PBEsol gives L10 PtPd ((001) biaxial strain, ε∥ = -1.5%, ε⊥ = 0) a DOS within ~0.2 eV of EF of 1.751 states/eV per atom, an E_strain of 12.11 meV atom⁻¹ and an average in-plane normal stress (+ tensile, − compressive) of -8.718 GPa.
revPBE+D3(BJ) predicts that L12 AuAg3 (Pm-3m) has a compression modulus of 137 GPa.